Computed values

hexagonal diamond elemental silicon, uniaxially strained by -1% along [1-100]; LDA; lowest zone-centre optic mode frequency (negative when imaginary) 98.58 cm⁻¹
AlNbO4 (aluminum orthoniobate) [#14]; SevenNet-l3i5 (machine-learned potential); lowest zone-centre optic mode frequency (negative when imaginary) -228.8 cm⁻¹
antiperovskite Sr3SnO [Pm-3m]; PET-MAD-S 1.6 (machine-learned potential); lowest zone-centre optic mode frequency (negative when imaginary) 88.55 cm⁻¹
Pb2SbTaO6 [#38]; SevenNet-0 (machine-learned potential); lowest zone-centre optic mode frequency (negative when imaginary) -67.25 cm⁻¹